Calculated properties

Q: What does r²SCAN+rVV10 give for a-Si0.59Mg0.33Al0.08O1.63 (remark: a learned potential made the glass)?
A: The mass density is 2.649 g/cm³, the tensile modulus is 86.5 GPa, the average cation coordination number is 4.26, the average bond distance is 1.789 Å and the formation energy per atom is -2.99 eV/atom.

Task: estimate the r2SCAN result for amorphous Sb12Ge7Se81 (remark: a learned potential made the glass).
Answer: static relative permittivity εr 10.5

Q: What does r²SCAN with HSE06's shift give for a-Se0.29S0.26Ge0.23Sb0.22 (remark: a learned potential made the glass)?
A: The refractive index at 1550 nm is 3.072.

Task: estimate the r²SCAN+rVV10 result for amorphous La56Sr44 oxide (remark: a learned potential made the glass).
Answer: mass density 5.349 g/cm³, tensile modulus 60.4 GPa, average cation coordination number 5.58, average bond distance 2.456 Å and formation energy per atom -3.33 eV/atom

Task: estimate the r2SCAN result for amorphous Fe67B26P7 (remark: a learned potential made the glass).
Answer: mass density 6.999 g/cm³ and formation energy per atom -0.0566 eV/atom

Task: estimate the r²SCAN+rVV10 result for a-Te0.52As0.26Sb0.22 (remark: a learned potential made the glass).
Answer: mass density 5.642 g/cm³, tensile modulus 20.4 GPa, average coordination number 2.59, average bond distance 2.759 Å and formation energy per atom 0.0586 eV/atom

Task: estimate the r²SCAN with HSE06's shift result for a-Al0.38Hf0.33Si0.29O1.81 (remark: a learned potential made the glass).
Answer: calculated Tauc optical gap 5.93 eV and refractive index at 633 nm 1.769

Q: What does r²SCAN+rVV10 give for a-Bi0.6W0.4O2.1 (remark: a learned potential made the glass)?
A: The mass density is 7.767 g/cm³, the tensile modulus is 48.6 GPa, the average cation coordination number is 5.56, the average bond distance is 2.156 Å and the formation energy per atom is -1.85 eV/atom.

Q: What does r²SCAN+rVV10 give for amorphous Al87Ba13 oxide (remark: a learned potential made the glass)?
A: The mass density is 3.474 g/cm³, the tensile modulus is 106 GPa, the average cation coordination number is 4.83, the average bond distance is 2.010 Å and the formation energy per atom is -3.23 eV/atom.

Task: estimate the r2SCAN result for amorphous silicon aluminum boron oxynitride (Si0.51Al0.38B0.11O0.859N0.597) (remark: a learned potential made the glass).
Answer: static relative permittivity εr 7.06

Task: estimate the r²SCAN with HSE06's shift result for a-Se0.8Ge0.14S0.06 (remark: a learned potential made the glass; this method failed a lab check: Tauc gap, between like materials).
Answer: calculated Tauc optical gap 1.71 eV

Task: estimate the r²SCAN with HSE06's shift result for amorphous Hf66Y21Si13 oxynitride with 33% N (remark: a learned potential made the glass).
Answer: calculated Tauc optical gap 3.84 eV and refractive index at 633 nm 2.208

Task: estimate the r²SCAN+rVV10 result for a-Te0.45Sb0.25Se0.25As0.05 (remark: a learned potential made the glass).
Answer: mass density 5.518 g/cm³, tensile modulus 17.6 GPa, average coordination number 2.50, average bond distance 2.752 Å and formation energy per atom -0.0280 eV/atom

Task: estimate the r²SCAN with HSE06's shift result for a-Ti0.37Si0.33Nb0.3O2.15 (remark: a learned potential made the glass).
Answer: calculated Tauc optical gap 4.35 eV and refractive index at 633 nm 1.970

Q: What does r2SCAN give for amorphous Hf60Sr21Ti10Zr9 oxide (remark: a learned potential made the glass)?
A: The static relative permittivity εr is 17.5.

Q: What does r²SCAN with HSE06's shift give for a-In0.59Sn0.26Si0.08Ga0.07O1.67 (remark: a learned potential made the glass)?
A: The refractive index at 633 nm is 2.030.